Task: estimate the LAK on r2SCAN geometries result for a Zn atom (bonded to 4 O; 3.76 Å from the defect) at an O vacancy (charge 0; the missing O was bonded to 2 In and 1 Ga; nearest metals Ga at 1.4 Å, In at 1.7 Å, In at 2.3 Å, Ga at 3.3 Å and Zn at 3.8 Å) in amorphous InGaZnO4 with a low mass density of 4.75 g cm⁻³ (remark: such values missed their lab check; a learned potential made the glass).
Answer: ⁶⁷Zn NMR quadrupolar coupling parameter C_Q -27.0 MHz